Computed values

| Formula | Symmetry | Functional | Remark | Result |
|---|---|---|---|---|
| scandium trialuminide (111)/tantalum hemicarbide (01−11) | - | r2SCAN+rVV10 | - | work of separation W_sep 3.11 J/m²; Wad (capped at 2γ_metal) 3.00 J/m²; Young–Dupré contact angle 0 °; film–substrate separation 2.22 Å |
| magnesium oxide (100) (Fm-3m) grown on ScPtSb(100) (F-43m) | - | r2SCAN+rVV10 | - | work of separation W_sep 0.599 J/m²; minimum distance across the interface d_min 2.29 Å; interfacial dipole energy -0.956 eV |
| zirconium silicate (110) (I41/amd)/Te2SO7(010) (Pmn21) heterostructure | - | r2SCAN+rVV10 with HSE06 band edges | - | valence band lineup (ZrSiO4 measured from Te2SO7) 0.927 eV; conduction band lineup (ZrSiO4 measured from Te2SO7) 2.59 eV |
| BaMoO3(100) (Pm-3m) grown on platinum diphosphide (100) (Pa-3) | - | r2SCAN+rVV10 | this method failed a lab check: work of separation | work of separation W_sep 1.98 J/m² |
| yttrium monosilicide (111) (Cmcm) grown on silicon(110) (Fd-3m) | - | r2SCAN+rVV10 | - | minimum distance across the interface d_min 2.42 Å; interfacial dipole energy -1.50 eV |
| tungsten diselenide (0001) (P63/mmc)/CaSnF6(01-12) (R-3) heterostructure | - | r2SCAN+rVV10 with HSE06 band edges | - | valence band lineup (WSe2 measured from CaSnF6) 5.84 eV; conduction band lineup (WSe2 measured from CaSnF6) -0.716 eV |
| Co2AlSi2(11-20) (P-3m1) grown on Ca3AsN(100) (Pnma) | - | r2SCAN+rVV10 | - | minimum distance across the interface d_min 1.89 Å; interfacial dipole energy 3.29 eV |
| InAlAs (50% In)/GaAsSb (50% Sb) heterostructure grown on InP(001) | - | HSE06 with spin–orbit coupling | - | conduction band lineup (GaAs0.5Sb0.5 measured from In0.5Al0.5As) -0.0216 eV; valence band lineup (In0.5Al0.5As measured from GaAs0.5Sb0.5) -0.667 eV; calculated bandgap of In0.5Al0.5As 1.43 eV; calculated bandgap of GaAs0.5Sb0.5 0.741 eV |
| Fm-3m La(111) on P63/mmc WSe2(0001) | - | r2SCAN+rVV10 | - | minimum distance across the interface d_min 3.00 Å; interfacial dipole energy -1.07 eV |
| Fm-3m KF(100) on Fd-3m Si(100), fit 3 | - | r2SCAN+rVV10 with HSE06 band edges | - | valence band lineup (KF measured from Si) -4.90 eV; conduction band lineup (KF measured from Si) 2.38 eV |
| germanium(111) (Fd-3m)/lanthanum oxyfluoride (101) (P4/nmm) heterostructure | - | r2SCAN+rVV10 with HSE06 band edges | - | valence band lineup (Ge measured from LaOF) 3.25 eV; conduction band lineup (Ge measured from LaOF) -2.47 eV |
| calcium titanate (010) (Pnma) grown on Ba3GeO(010) (Pnma) | - | r2SCAN+rVV10 | - | work of separation W_sep 1.54 J/m²; minimum distance across the interface d_min 1.81 Å; interfacial dipole energy 2.08 eV |
| SrPd5(0001) (P6/mmm) contact to indium monoselenide (0001) (P-6m2) | - | r2SCAN+rVV10 with HSE06 band edges | this method failed a lab check: a barrier's change between two metals on one substrate | Ec − EF at the interface -0.124 eV; EF − Ev at the interface 1.23 eV |
| gold(I) iodide (001) (P42/ncm)/gallium oxide (100) (C2/m) heterostructure | - | r2SCAN+rVV10 with HSE06 band edges | - | valence band lineup (AuI measured from Ga2O3) 2.87 eV; conduction band lineup (AuI measured from Ga2O3) 0.802 eV |
| GeAsSe(001) (Pnna)/strontium oxide (100) (Fm-3m) heterostructure | - | r2SCAN+rVV10 with HSE06 band edges | - | valence band lineup (GeAsSe measured from SrO) -0.822 eV; conduction band lineup (GeAsSe measured from SrO) -3.32 eV |
| strontium titanate/potassium niobate heterostructure grown on KNbO3(001) | - | a dielectric-dependent hybrid with spin–orbit coupling | - | valence band lineup (SrTiO3 measured from KNbO3) 0.169 eV; calculated bandgap of SrTiO3 3.36 eV; calculated bandgap of KNbO3 2.89 eV |
| Fm-3m Au(100) on R-3m GaGeTe(0001) | - | r2SCAN+rVV10 | this method failed a lab check: work of separation | work of separation W_sep 0.688 J/m² |
| Li2Tl | Cmcm, no. 63 | r2SCAN+rVV10 | - | interfacial adhesion work W_adh with Cu(111) at the r²SCAN+rVV10 level 1.68 J/m²; Cu(111) interface energy σ_int from r2SCAN+rVV10 0.87 J/m²; ratio of work of adhesion to work of cohesion for the interface with Cu(111) (DFT, r2SCAN+rVV10) 0.452 |
| OsAs2(010) (Pnnm)/InGaN2(100) (Pmc21) [wurtzite (11-20)] heterostructure | - | r2SCAN+rVV10 with HSE06 band edges | - | valence band lineup (OsAs2 measured from InGaN2) 0.644 eV; conduction band lineup (OsAs2 measured from InGaN2) 0.304 eV |
| gold(111) (Fm-3m) grown on Ba2ZnBi2(010) (Ibam) | - | r2SCAN+rVV10 | this method failed a lab check: work of separation | work of separation W_sep 1.27 J/m² |
| Im-3m Nb(111) on Fm-3m Rh(111) | - | r2SCAN+rVV10 | - | work of separation W_sep 4.88 J/m²; minimum distance across the interface d_min 2.47 Å; contact potential across the interface -1.31 eV |
| sodium(110) (Im-3m) grown on LaNi2(110) (Fd-3m) | - | r2SCAN+rVV10 | - | work of separation W_sep 0.988 J/m²; minimum distance across the interface d_min 2.89 Å; contact potential across the interface 0.307 eV |
| copper(111) (Fm-3m) grown on disilicon dinitride oxide (010) (Cmc21), lattice match 2 | - | r2SCAN+rVV10 | - | minimum distance across the interface d_min 2.09 Å; interfacial dipole energy -0.425 eV |
| Ni(001) on LaAlO3(11−20) (rhombohedral perovskite structure) | - | r2SCAN+rVV10 with HSE06 band edges | - | Ec − EF at the interface 1.57 eV |